formula & case & theory & remark & initial-state ΔBE(O 1s) vs. the O mean in the defect-free film [eV] & ΔE$_{B}$(O 1s, initial state) with respect to the same site in the defect-free cell [eV] \\
\hline
amorphous InGaZnO$_{4}$ & O atom (bonded to 1 In and 2 Ga; 2.42 Å from the defect) at an O vacancy (charge +2; the missing O was bonded to 2 In and 1 Zn; nearest metals Zn at 2.1 Å, In at 2.2 Å, In at 2.4 Å, Ga at 3.1 Å and Ga at 3.4 Å) & r²SCAN & not checked against measurements; a learned potential made the glass; without the cell's charged background, about 0.2 eV higher per unit of positive charge; with the core hole its sign may differ & 0.16 & 0.43 \\